| Formula | Case | Theory | Remark | Density of atomic contacts across the interface between film-side O and electrode-side Ti [per nm²] | Length of the shortest contact between oxygen in the film and titanium in the electrode [Å] | Average contact length d_avg from oxygen in the film to titanium in the electrode [Å] | Density of atomic contacts across the interface between film-side Zn and electrode-side Ti [per nm²] | Length of the shortest contact between zinc in the film and titanium in the electrode [Å] | Average contact length d_avg from zinc in the film to titanium in the electrode [Å] |
|---|---|---|---|---|---|---|---|---|---|
| short-circuited Ti/wz-ZnO/Ti heterostructure with all layers (0001)-oriented | 8 cation planes thick, hcp Ti strained to fit the film, single domain, at the interface that the polarization points away from | r2SCAN+rVV10 | not checked against measurements; an electrode reconstructed; an interface reacted | 44.3 | 1.91 | 2.01 | 22.2 | 2.70 | 2.86 |